First-principles data

At the DFT (r2SCAN) level, PtRu4 in #164 (-2% biaxial strain in the (0001) plane) shows a strain normal to the (0001) plane of 1.479 %. At the DFT (PBE) level, C2Nb4PS in #187 (-2.4% biaxial strain in the (0001) plane) shows a strain normal to the (0001) plane of 2.446 %. At the DFT (PBEsol) level, BGaP2 in #156 (+1% biaxial strain in the (0001) plane) shows a strain normal to the (0001) plane of -0.259 %. At the PBE+D3(BJ) level, MoSSe in P-6m2 (-2.4% biaxial strain in the (0001) plane) shows a strain normal to the (0001) plane of 0.908 %. According to DFT (PBEsol), CuInTe2 in #160 (-0.8% biaxial strain in the (0001) plane) has a strain normal to the (0001) plane of 0.541 %. According to DFT (PBE), CdS2Zn in #156 (-4.5% biaxial strain in the (0001) plane) has a strain normal to the (0001) plane of 3.156 %. At the PBE+D3(BJ) level, S4TaW in #187 (-1% biaxial strain in the (0001) plane) shows a strain normal to the (0001) plane of 0.237 %. According to DFT (PBEsol), GaInSc2Se6 in #146 (-1% biaxial strain in the (0001) plane) has a strain normal to the (0001) plane of 1.049 %. At the DFT (PBE) level, NiAgAl2 in R3m (-3% biaxial strain in the (0001) plane) shows a strain normal to the (0001) plane of 2.025 %. According to DFT (PBEsol), O4SiTi in #186 (+0.5% biaxial strain in the (0001) plane) has a strain normal to the (0001) plane of -0.587 %. According to DFT (PBEsol), Pb2SSe in R-3m (+4.5% biaxial strain in the (0001) plane) has a strain normal to the (0001) plane of -5.038 %. At the DFT (PBE) level, CaCd2As2 in P-3m1 (-0.5% biaxial strain in the (0001) plane) shows a strain normal to the (0001) plane of 0.345 %. According to PBE+D3(BJ), 3R-MoSe2 in R3m (-2% biaxial strain in the (0001) plane) has a strain normal to the (0001) plane of 1.251 %. According to DFT (PBEsol), AlIn2N6Sc3 in #156 (-0.75% biaxial strain in the (0001) plane) has a strain normal to the (0001) plane of 0.357 %. According to PBE+D3(BJ), HfSSe in #156 (+3% biaxial strain in the (0001) plane) has a strain normal to the (0001) plane of -1.319 %. According to DFT (PBE), AlBiGaSb in #156 (+0.75% biaxial strain in the (0001) plane) has a strain normal to the (0001) plane of -0.296 %. According to DFT (PBE), Al3As3GaP in #160 (+2% biaxial strain in the (0001) plane) has a strain normal to the (0001) plane of -0.911 %. According to DFT (r2SCAN), In3Al3N4As2 in P3m1 (+1.5% biaxial strain in the (0001) plane) has a strain normal to the (0001) plane of -0.982 %. According to DFT (r2SCAN), calcite-type GaBO3 in R-3c (-2.4% biaxial strain in the (0001) plane) has a strain normal to the (0001) plane of 1.954 %. According to DFT (PBE), Ge3N8Sn3 in #146 (+1.6% biaxial strain in the (0001) plane) has a strain normal to the (0001) plane of -0.788 %. According to DFT (PBE), C3HfTa2 in #164 (-3.6% biaxial strain in the (0001) plane) has a strain normal to the (0001) plane of 2.567 %. At the DFT (PBE) level, ZrTiInN in P-6m2 (-2.25% biaxial strain in the (0001) plane) shows a strain normal to the (0001) plane of 1.640 %. At the DFT (r2SCAN) level, AcN in #186 (+1.5% biaxial strain in the (0001) plane) shows a strain normal to the (0001) plane of -2.651 %. At the PBE+D3(BJ) level, Mo2NbReS8 in #187 (+1.6% biaxial strain in the (0001) plane) shows a strain normal to the (0001) plane of -0.402 %.